Calculated properties

- BaCaGa in I4mm: r2SCAN meta-GGA net magnetic moment μ 0.00 μB per atom
- Ir2VTe6 in C2/m: r2SCAN meta-GGA net magnetic moment μ 0.00 μB per atom
- CoV3S8 in P63mc: r2SCAN meta-GGA net magnetic moment μ 0.17 μB per atom
- Cs3YPu2Se6 in C2/m: r2SCAN+rVV10 net magnetic moment μ 0.00 μB per atom
- Y2Sc2BiSb in I4mm: r2SCAN+rVV10 net magnetic moment μ 0.48 μB per atom
- GdAgS2 in P4_12_12: r2SCAN meta-GGA net magnetic moment μ 0.00 μB per atom
- Sc3NbCo8 in R3m: r2SCAN meta-GGA net magnetic moment μ 0.69 μB per atom
- Na4Mn3TiS8 in R-3m: r2SCAN meta-GGA net magnetic moment μ 0.24 μB per atom
- Sc6FeCo in I4/mmm: r2SCAN meta-GGA net magnetic moment μ 0.39 μB per atom
- RbBaMoF6 in P-31c: r2SCAN+U net magnetic moment μ 0.33 μB per atom
- KEuGeS4 in P2_1: r2SCAN+rVV10 net magnetic moment μ 0.86 μB per atom
- La2ScTiO6 in P2_1/c: r2SCAN+U net magnetic moment μ 0.10 μB per atom
- Ba8PdAu2Zn in P2/m: r2SCAN meta-GGA net magnetic moment μ 0.00 μB per atom
- TiCrCu4Al2 in P4/mmm: r2SCAN meta-GGA net magnetic moment μ 0.00 μB per atom
- YbSc2Bi in Cmcm: r2SCAN+rVV10 net magnetic moment μ 0.00 μB per atom
- Li4Sc3TaS8 in R-3m: r2SCAN meta-GGA net magnetic moment μ 0.00 μB per atom
- K2Np2Se5 in Cmce: r2SCAN+rVV10 net magnetic moment μ 0.67 μB per atom
- Mg6MnFeO8 in P4/mmm: r2SCAN+U net magnetic moment μ 0.00 μB per atom
- Mg2MoCo5B2 in P4/mbm: r2SCAN meta-GGA net magnetic moment μ 0.02 μB per atom
- HgMnF6 in R-3: r2SCAN+U net magnetic moment μ 0.38 μB per atom
- Cu2MnZr8(PO4)12 in P-1: r2SCAN+U net magnetic moment μ 0.07 μB per atom
- PbWF5 in C2/c: r2SCAN+U net magnetic moment μ 0.00 μB per atom
- BiMn2I8 in C2/m: r2SCAN+U+rVV10 net magnetic moment μ 0.00 μB per atom
- KCu3Cl6 in C2/m: r2SCAN meta-GGA net magnetic moment μ 0.00 μB per atom